low-quartz SiO2 (0001) surface covered with geminal silanols at 9.7 OH groups per nm², etch step (*O)SiF3 + PF3(g) → *OPF2 + SiF4(g) (PF3 breaking the last Si-O back bond; once the site has reacted with 1 HF), supercell cross-section 1.44 nm² | transition-state theory on RPBE//r²SCAN+rVV10 (remark: r2SCAN+rVV10 missed its lab check on barriers; this method's largest rise lies between other states) | log10 of the rate of crossing the barrier in s⁻¹ (from the gas at 1 Torr, per free site, 25 °C) -61.8 | log10 of the rate of crossing the barrier in s⁻¹ (from the gas at 1 Torr, per free site, 250 °C) -35.5 | log10 of the rate of crossing the barrier in s⁻¹ (from the gas at 1 Torr, per free site, 600 °C) -21.4
Si(110), with one H on each top Si atom, etch step (*Si)(*SiH)2SiCl + HF(g) → (*Si)(*SiH)SiClF + *SiH2 (HF breaking the Si-Si chain bond), 1.25 nm² cell | transition-state theory on HSE06-D3(BJ)//r²SCAN+rVV10 (remark: r2SCAN+rVV10 missed its lab check on barriers) | log10 of the rate of crossing the barrier in s⁻¹ (from the gas at 1 Torr, per free site, 25 °C) -31.4 | log10 of the rate of crossing the barrier in s⁻¹ (from the gas at 1 Torr, per free site, 250 °C) -16.7 | log10 of the rate of crossing the barrier in s⁻¹ (from the gas at 1 Torr, per free site, 600 °C) -8.7 | log10 of the rate constant of crossing the barrier in s⁻¹ (from the adsorbed state, 25 °C) -25.4 | log10 of the rate constant of crossing the barrier in s⁻¹ (from the adsorbed state, 250 °C) -9.5